Computed values

When K at an interstitial site (K_i) in GaAs (μi = μi(pure element) for every species) is calculated with HSE06 hybrid DFT (remark: a lower state may be missing; not checked against measurements), the formation energy with the Fermi level at midgap is 2.66 eV, the defect charge state q (EF at midgap) is 1 e and the formation energy E_f of the defect with charge +1 for a Fermi level at the top of the valence band is 1.98 eV.

When I at a substitutional site (ISi) in Si (μi = μi(pure element) for every species) is calculated with HSE06 hybrid DFT (remark: not checked against measurements), the formation energy with the Fermi level at midgap is 3.77 eV, the defect charge state q (EF at midgap) is 1 e, the formation energy E_f of the defect with charge +2 for a Fermi level at the top of the valence band is 2.79 eV, the formation energy E_f of the defect with charge +1 for a Fermi level at the top of the valence band is 3.20 eV and the formation energy E_f of the defect with charge 0 for a Fermi level at the top of the valence band is 4.19 eV.

We ran rev-vdW-DF2 with HSE06 band edges on substitutional Ti on the Ca site (TiCa) in alpha-CaF2 (μi = μi(pure element) for every species) (remark: not checked against measurements) and found that its formation energy with the Fermi level at midgap is 2.42 eV and its defect charge state q (EF at midgap) is 1 e.

We ran HSE06 hybrid DFT on substitutional Ni on the Si site (NiSi) in zinc-blende Ge0.5Si0.5 (μi = μi(pure element) for every species) (remark: a hybrid suits this metal reservoir poorly; not checked against measurements) and found that its formation energy with the Fermi level at midgap is 1.67 eV, its defect charge state q (EF at midgap) is -1 e, its formation energy E_f of the defect with charge 0 for a Fermi level at the top of the valence band is 1.82 eV, its formation energy E_f of the defect with charge -1 for a Fermi level at the top of the valence band is 2.21 eV and its formation energy E_f of the defect with charge -2 for a Fermi level at the top of the valence band is 3.15 eV.